DFT results

Within HSE06+SOC, n-type carriers in SrCaSn2Te4 in P2/m is found to have a 600 K Seebeck coefficient when doped to 1e+18 carriers per cubic centimeter of -475 μV K⁻¹, a 600 K Seebeck coefficient when doped to 1e+19 carriers per cubic centimeter of -287 μV K⁻¹, a 600 K Seebeck coefficient when doped to 1e+20 carriers per cubic centimeter of -152 μV K⁻¹ and a 600 K Seebeck coefficient when doped to 1e+21 carriers per cubic centimeter of -75 μV K⁻¹.
Hole carriers in Nb2SbO7F in Cmmm was studied in r²SCAN+SOC, where its 600 K Seebeck coefficient when doped to 1e+18 carriers per cubic centimeter equals 758 μV K⁻¹, its 600 K Seebeck coefficient when doped to 1e+19 carriers per cubic centimeter equals 560 μV K⁻¹, its 600 K Seebeck coefficient when doped to 1e+20 carriers per cubic centimeter equals 362 μV K⁻¹ and its 600 K Seebeck coefficient when doped to 1e+21 carriers per cubic centimeter equals 169 μV K⁻¹.
Hole carriers in BiTa3O9 in P2_1/m was studied in r²SCAN+SOC, where its 600 K Seebeck coefficient when doped to 1e+18 carriers per cubic centimeter equals 730 μV K⁻¹, its 600 K Seebeck coefficient when doped to 1e+19 carriers per cubic centimeter equals 532 μV K⁻¹, its 600 K Seebeck coefficient when doped to 1e+20 carriers per cubic centimeter equals 334 μV K⁻¹ and its 600 K Seebeck coefficient when doped to 1e+21 carriers per cubic centimeter equals 142 μV K⁻¹.
Within r²SCAN+SOC, hole carriers in black elemental phosphorus in Cmce (remark: The undoped crystal's own electrons and holes change the coefficient by 10 μV/K or more up to 10¹⁹ per cm³ at 300 K, up to 10¹⁹ at 600 K and up to 10²⁰ at 900 K, and the second set's often at heavier doping and lower temperature too. Those values, of which some even have their sign reversed, hang on the gap, and on giving electrons and holes the same relaxation time. r2SCAN can close a real gap. HSE06 gives these bands a gap of 0.41 eV) is found to have a 600 K Seebeck coefficient when doped to 1e+18 carriers per cubic centimeter of -9 μV K⁻¹, a 600 K Seebeck coefficient when doped to 1e+19 carriers per cubic centimeter of 62 μV K⁻¹ and a 600 K Seebeck coefficient when doped to 1e+20 carriers per cubic centimeter of 80 μV K⁻¹.
Hole carriers in Sr5CaSe6 in C2/m was studied in HSE06+SOC, where its 600 K Seebeck coefficient when doped to 1e+18 carriers per cubic centimeter equals 588 μV K⁻¹, its 600 K Seebeck coefficient when doped to 1e+19 carriers per cubic centimeter equals 391 μV K⁻¹, its 600 K Seebeck coefficient when doped to 1e+20 carriers per cubic centimeter equals 203 μV K⁻¹ and its 600 K Seebeck coefficient when doped to 1e+21 carriers per cubic centimeter equals 73 μV K⁻¹.
N-type carriers in CaMg2Bi2 in P-3m1 was studied in r²SCAN+SOC (remark: The undoped crystal's own electrons and holes change the coefficient by 10 μV/K or more up to 10¹⁸ per cm³ at 600 K and up to 10¹⁹ at 900 K, and the second set's often at heavier doping and lower temperature too. Those values hang on the gap, and on giving electrons and holes the same relaxation time. r2SCAN usually makes a gap too narrow. HSE06 gives these bands a gap of 0.51 eV), where its 600 K Seebeck coefficient when doped to 1e+18 carriers per cubic centimeter equals -525 μV K⁻¹, its 600 K Seebeck coefficient when doped to 1e+19 carriers per cubic centimeter equals -416 μV K⁻¹, its 600 K Seebeck coefficient when doped to 1e+20 carriers per cubic centimeter equals -228 μV K⁻¹ and its 600 K Seebeck coefficient when doped to 1e+21 carriers per cubic centimeter equals -76 μV K⁻¹.
Electrons in ScNbS4 in C2/m was studied in r²SCAN+SOC (remark: The undoped crystal's own electrons and holes change the coefficient by 10 μV/K or more up to 10¹⁹ per cm³ at 300 K, up to 10²⁰ at 600 K and up to 10²⁰ at 900 K, and the second set's often at heavier doping and lower temperature too. Those values hang on the gap, and on giving electrons and holes the same relaxation time. r2SCAN usually makes a gap too narrow. HSE06 gives these bands a gap of 0.32 eV), where its 600 K Seebeck coefficient when doped to 1e+18 carriers per cubic centimeter equals -24 μV K⁻¹, its 600 K Seebeck coefficient when doped to 1e+19 carriers per cubic centimeter equals -34 μV K⁻¹, its 600 K Seebeck coefficient when doped to 1e+20 carriers per cubic centimeter equals -105 μV K⁻¹ and its 600 K Seebeck coefficient when doped to 1e+21 carriers per cubic centimeter equals -68 μV K⁻¹.
Within r²SCAN+SOC, electrons in Ag2HgGeTeSe3 in Cm (remark: The undoped crystal's own electrons and holes change the coefficient by 10 μV/K or more up to 10¹⁸ per cm³ at 300 K, up to 10¹⁹ at 600 K and up to 10¹⁹ at 900 K, and the second set's often at heavier doping and lower temperature too. Those values hang on the gap, and on giving electrons and holes the same relaxation time. r2SCAN usually makes a gap too narrow. HSE06 gives these bands a gap of 0.35 eV) is found to have a 600 K Seebeck coefficient when doped to 1e+18 carriers per cubic centimeter of -44 μV K⁻¹, a 600 K Seebeck coefficient when doped to 1e+19 carriers per cubic centimeter of -83 μV K⁻¹ and a 600 K Seebeck coefficient when doped to 1e+20 carriers per cubic centimeter of -88 μV K⁻¹.
Hole carriers in BeCdSn2P4 in I-4 was studied in HSE06+SOC, where its 600 K Seebeck coefficient when doped to 1e+18 carriers per cubic centimeter equals 582 μV K⁻¹, its 600 K Seebeck coefficient when doped to 1e+19 carriers per cubic centimeter equals 386 μV K⁻¹, its 600 K Seebeck coefficient when doped to 1e+20 carriers per cubic centimeter equals 207 μV K⁻¹ and its 600 K Seebeck coefficient when doped to 1e+21 carriers per cubic centimeter equals 86 μV K⁻¹.
Hole carriers in alpha-germanium(II) sulfide was studied in r²SCAN+SOC, where its 600 K Seebeck coefficient when doped to 1e+18 carriers per cubic centimeter equals 633 μV K⁻¹, its 600 K Seebeck coefficient when doped to 1e+19 carriers per cubic centimeter equals 436 μV K⁻¹, its 600 K Seebeck coefficient when doped to 1e+20 carriers per cubic centimeter equals 249 μV K⁻¹ and its 600 K Seebeck coefficient when doped to 1e+21 carriers per cubic centimeter equals 119 μV K⁻¹.
Hole carriers in AgP3O8 in C2/m was studied in HSE06+SOC (remark: The holes are so heavy that they may hop rather than move in bands, which the calculation assumes), where its 600 K Seebeck coefficient when doped to 1e+18 carriers per cubic centimeter equals 842 μV K⁻¹, its 600 K Seebeck coefficient when doped to 1e+19 carriers per cubic centimeter equals 643 μV K⁻¹, its 600 K Seebeck coefficient when doped to 1e+20 carriers per cubic centimeter equals 444 μV K⁻¹ and its 600 K Seebeck coefficient when doped to 1e+21 carriers per cubic centimeter equals 242 μV K⁻¹.
N-type carriers in Cu2AlBS4 in I-4 was studied in HSE06+SOC, where its 600 K Seebeck coefficient when doped to 1e+18 carriers per cubic centimeter equals -492 μV K⁻¹, its 600 K Seebeck coefficient when doped to 1e+19 carriers per cubic centimeter equals -297 μV K⁻¹, its 600 K Seebeck coefficient when doped to 1e+20 carriers per cubic centimeter equals -138 μV K⁻¹ and its 600 K Seebeck coefficient when doped to 1e+21 carriers per cubic centimeter equals -79 μV K⁻¹.
Electrons in Ca3SiO5 in P63mc was studied in HSE06+SOC, where its 600 K Seebeck coefficient when doped to 1e+18 carriers per cubic centimeter equals -491 μV K⁻¹, its 600 K Seebeck coefficient when doped to 1e+19 carriers per cubic centimeter equals -296 μV K⁻¹ and its 600 K Seebeck coefficient when doped to 1e+20 carriers per cubic centimeter equals -123 μV K⁻¹.
Within r²SCAN+SOC, electrons in HfSnS3 in Pnma is found to have a 600 K Seebeck coefficient when doped to 1e+18 carriers per cubic centimeter of -651 μV K⁻¹, a 600 K Seebeck coefficient when doped to 1e+19 carriers per cubic centimeter of -453 μV K⁻¹, a 600 K Seebeck coefficient when doped to 1e+20 carriers per cubic centimeter of -256 μV K⁻¹ and a 600 K Seebeck coefficient when doped to 1e+21 carriers per cubic centimeter of -71 μV K⁻¹.
Hole carriers in rock-salt strontium monotelluride was studied in r²SCAN+SOC, where its 600 K Seebeck coefficient when doped to 1e+18 carriers per cubic centimeter equals 558 μV K⁻¹, its 600 K Seebeck coefficient when doped to 1e+19 carriers per cubic centimeter equals 361 μV K⁻¹, its 600 K Seebeck coefficient when doped to 1e+20 carriers per cubic centimeter equals 177 μV K⁻¹ and its 600 K Seebeck coefficient when doped to 1e+21 carriers per cubic centimeter equals 58 μV K⁻¹.
Hole carriers in BaAgAlF6 in P312 was studied in HSE06+SOC (remark: The holes are so heavy that they may hop rather than move in bands, which the calculation assumes), where its 600 K Seebeck coefficient when doped to 1e+18 carriers per cubic centimeter equals 856 μV K⁻¹, its 600 K Seebeck coefficient when doped to 1e+19 carriers per cubic centimeter equals 657 μV K⁻¹, its 600 K Seebeck coefficient when doped to 1e+20 carriers per cubic centimeter equals 458 μV K⁻¹ and its 600 K Seebeck coefficient when doped to 1e+21 carriers per cubic centimeter equals 259 μV K⁻¹.